Compound; Space group; System; Method; Oxygen adsorption energy E_ads at the HSE06-D4 level [eV]
Nb3W; Fm-3m; (110) surface; the study of adsorption in HSE06+D4 (starting from r²SCAN's structures); -2.41
Ce2ThB6C3(0001) surface; R-3m; -; the study of adsorption in HSE06+D4 (starting from r²SCAN's structures); -3.20